Calculated properties

Rb2AgInCl6 double perovskite in Fm-3m by r2SCAN+rVV10 => highest NQR line (Cl) 13.3 MHz
KCaAsO4·8H2O in #38 by r2SCAN+rVV10 shifted to the HSE06 gap => refractive index at long wavelengths 1.51, electronic permittivity 2.29, refractive index at 589 nm 1.52, birefringence at long wavelengths 0.017, birefringence at 589 nm 0.017, Abbe number 70
C8H16O5Sn in C2/c by r2SCAN+rVV10 => hole mass (along b) 1.1 m_e, hole mass (at 17° from c) 9.3 m_e, hole mass (at 17° from the normal to the bc plane) 9.7 m_e
Li2PrTbO2Se2 in #99 by r2SCAN shifted to the HSE06 gap => refractive index at 589 nm (across c) 2.37, refractive index at 589 nm (along c) 2.27
YAgSn in #186 by HSE06 hybrid DFT => calculated band gap 0.0 eV
Zr2VSi2 in #127 by r2SCAN meta-GGA => nearest neighbours (Si–Si) 2.43 Å, nearest neighbours (V–Si) 2.63 Å, nearest neighbours (Zr–Si) 2.67 Å
La3Mg2Pt2AuIn in #38 by r2SCAN meta-GGA => elastic constant (C11) 112 GPa, elastic constant (C12) 68.8 GPa, elastic constant (C13) 70.0 GPa, elastic constant (C22) 103 GPa, elastic constant (C23) 50.6 GPa, elastic constant (C33) 103 GPa
CmZnAsO in #129 by HSE06 hybrid DFT => calculated least direct gap 1.64 eV, calculated band gap with spin-orbit coupling 1.51 eV
SrMg5Sn3 in Cmcm by r2SCAN meta-GGA => mean Bader charge (Sr) 1.43 e, mean Bader charge (Mg) 1.48 e, mean Bader charge (Sn) -2.94 e
In3SnSe4 in #139 by r2SCAN+rVV10 => calculated band gap 0.0 eV
TiRhBi in #216 by r2SCAN meta-GGA => volume 20 Å³/atom
LiCo(SeO4)2 in #12 by r2SCAN+U => mean Bader basin volume (Li) 3.3 Å³, mean Bader basin volume (Co) 7.6 Å³, mean Bader basin volume (Se) 8.2 Å³, mean Bader basin volume (O) 14.4 Å³
Tl2PuCl6 in C2/m by r2SCAN+rVV10 => site moments (Pu) 3.85 μB
Ba3ScMo2O9 in #8 by HSE06 hybrid DFT => sizes of the largest moments within atomic spheres (Mo) 0.96 μB
Y4Cu7O16 in #2 by r2SCAN meta-GGA => gap slope with pressure 2.4 meV/GPa, calculated gap slope with log volume -0.35 eV, hydrostatic bulk modulus 147 GPa
Ca6ZnIn3 in #11 by r2SCAN meta-GGA => states at the Fermi level per eV per atom of its element (Ca 3d) 0.30, states at the Fermi level per eV per atom of its element (Zn 3d) 0.005, states at the Fermi level per eV per atom of its element (In 5s) 0.033, states at the Fermi level per eV per atom of its element (In 5p) 0.21